Computed values

Q: What does TASK on r2SCAN+rVV10 geometries give for a shorted metal-ferroelectric-metal structure of Pca2_1 Hf₀.₅Zr₀.₅O₂(001) with W(110) as top and bottom electrodes (8 cation planes thick, ordered alloy, bcc W strained to fit the film, abrupt single-domain model, polarization counted from cubic fluorite, with 1 O added for each outermost cation at its top interface, polarized away from the top interface) (remark: the same calculation in HSE06 missed its lab check)?
A: The conduction-band offset from the electrode Fermi level (P away from the interface) is 2.56 eV, the n-type Schottky barrier with polarisation pointing towards the interface is 2.28 eV, the hole barrier height for polarization directed away from the interface is 2.79 eV and the hole injection barrier at the electrode to which the polarization points is 3.07 eV.